Within r²SCAN+D3(BJ), Zr substituting for Ti (site 1 of 2) in HfTi4Se8Te2 in P-3m1 (1 in 12) is found to have a density of states within about 0.4 eV of the Fermi level of 0.361 states/eV per atom.

Within r²SCAN, GeS in Amm2 is found to have a density of states within about 0.4 eV of the Fermi level of 0.064 states/eV per atom.

Within HSE06@PBE, a neutral Te vacancy in MgZn2Se2Te in P21 (24-atom cell) is found to have a calculated widest gap near the Fermi level of 1.916 eV and a calculated gap between filled and empty levels of 1.916 eV.

Within GGA-PBEsol, a Sb atom occupying an As lattice site (site 1 of 3) in Al7P4As3 in Cm (1 in 6) is found to have a calculated widest gap near the Fermi level of 1.077 eV and a calculated gap between filled and empty levels of 1.077 eV.

Within r²SCAN, CrZrHf2N4 in Pmmm is found to have a formation energy of -1.61 eV/atom.

Within HSEsol, a neutral N interstitial in GaZn2 in I4/mmm (27-atom cell) is found to have a density of states within about 0.4 eV of the Fermi level of 0.221 states/eV per atom.

Within GGA-PBEsol, AlIn2Sc3 in P4/mmm is found to have a density of states within about 0.4 eV of the Fermi level of 0.828 states/eV per atom.

Within HSE06+BSE, NaSbS2 in C2/m is found to have a median energy of the optical transitions of 3.581 eV.

Cl substituting for F in BaSrAg2Te2F2 in P4mm (1 in 8) was studied in HSE (remark: doubtful: it includes the strain energy of another functional's geometry), where its substitution energy equals 2.60 eV.

The (11-20) surface plane of Al2Ga2N3P in R3m (6.5 Å film) was studied in GGA-PBEsol, where its surface energy equals 1.07 J/m2.

Within HISS, an In atom occupying a Sn lattice site in SnZrHf2Se8 in P3m1 (1 in 4) (remark: doubtful) is found to have a net spin moment of the cell of 1 μB.

The (11-20) surface plane of Y2TeSe in P63/mmc (4.1 Å film) was studied in GGA-PBEsol, where its work function equals 3.68 eV.

The (100) surface plane of Al2CoMn2B2 in Cmmm (4.3 Å film) was studied in GGA-PBEsol, where its surface energy equals 3.40 J/m2.

The (110) surface plane of AlTlFr2F6 in Fm-3m (12.9 Å film) was studied in r²SCAN, where its surface energy equals 0.30 J/m2.

Within r²SCAN, a neutral In-on-As antisite defect (site 3 of 3) in Ga5InAs3Sb3 in Pm (24-atom cell) is found to have a mean outward shift of the defect site's first shell of neighbours of 0.101 Å and a largest shift of a host atom of 0.133 Å.

A Si atom occupying an Al lattice site (11-fold site) in Al4Pt2Cr in C2/m (1 in 24) was studied in HSE, where its density of states within about 0.4 eV of the Fermi level equals 0.146 states/eV per atom and its largest spin moment on one atom equals 3.526 μB.